Calculated properties

[sX-LDA] Hf2SnSe6, sheet (remark: doubtful): calculated largest spacing between adjacent energy levels near the Fermi level = 0.637 eV
[MS-PBEl] tetragonal Sr2RuRhGe2 [P-4m2], point defect Rh_Ge^{0}, 24-atom cell: D(E) averaged from about 0.4 eV below to about 0.4 eV above EF = 0.517 states/eV per atom
[LDA] tetragonal Cs2IBr3F2 [I4mm]: ΔHf = -1.71 eV/atom
[r2SCAN] NiBi4 [P4/nbm], (101) surface, 9.0 Å film (remark: doubtful): D(E) averaged from about 0.2 eV below to about 0.2 eV above EF = 0.459 states/eV per atom
[r2SCAN] rhombohedral Hf3TiVN5 [R3m], neutral vanadium antisite on the Ti site, 40-atom cell (remark: doubtful: the cells may be in different spin or electronic states, so their differences needn't come from the stated change): D(E) averaged from about 0.4 eV below to about 0.4 eV above EF = 0.342 states/eV per atom, spin polarisation near the Fermi level = 7.10 %, net spin magnetisation per cell = 6.916 Bohr magnetons, largest single-site spin moment (m_max) = 1.552 Bohr magnetons
[r²SCAN+D3(BJ)] Bi2Sb2Se3Te3 [C2/m], neutral Se interstitial, 30-atom cell, from the pure elements: E_form = 1.27 eV
[MACE-MPA-0 (machine-learned potential)] Ag2SiTe3 [Cc]: Hill-averaged shear modulus GH = 10.94 GPa, aggregate Young's modulus Y (VRH) = 29.70 GPa, Poisson's ratio (Hill) = 0.357, polycrystalline P-wave velocity = 2.987 km/s, vt (polycrystal) = 1.408 km/s, Debye temperature ΘD from the average sound velocity = 149.5 K
[PBEsol] rhombohedral Ca2ZnTeO6 [R3], point defect Sb_Ca (site 1 of 2), 1 in 6 (remark: doubtful): substitution energy E_sub = 5.48 eV
[optB88-vdW] trigonal Sc6Sn2Si [P31m], point defect Nb_Sc (12-fold site), 1 in 18 (remark: doubtful: it includes the strain energy of another functional's geometry): substitution energy E_sub = 0.61 eV
[GW (G0W0 from r²SCAN)] orthorhombic Ga2SSe2 [Imm2], point defect V_Ga^{0}, 45-atom cell: calculated largest spacing between adjacent energy levels near the Fermi level = 1.256 eV
[HSE06] tetragonal La5In3 [I4/mcm], (101) facet, 8.3 Å film: D(E) averaged from about 0.2 eV below to about 0.2 eV above EF = 0.815 states/eV per atom
[LDA (VWN)] tetragonal LaPd4Al2 [I4/mmm]: D(E) averaged from about 0.4 eV below to about 0.4 eV above EF = 0.438 states/eV per atom
[PBEsol] monoclinic FeCo2 [C2/m]: net spin moment = 2.01 Bohr magnetons per atom
[LDA] orthorhombic Si4C3Ge [Pmn2_1], point defect B_C (site 1 of 3), 1 in 12: D(E) averaged from about 0.4 eV below to about 0.4 eV above EF = 0.093 states/eV per atom
[MACE-MPA-0 (machine-learned potential)] rhombohedral Co4ZnGa3 [R-3m]: volume = 12.0 Å3/atom
[HSE06] cubic ScZrRuFe [F-43m], (110) facet, 8.9 Å film (remark: doubtful: it includes the strain energy of another functional's geometry): surface energy σ = 1.39 J/m^2